DFT results

We ran r2SCAN on a (3-10) slab of CuInSi4P4 (P1) (remark: may be polar) and found that its surface energy is 1.1 J/m^2.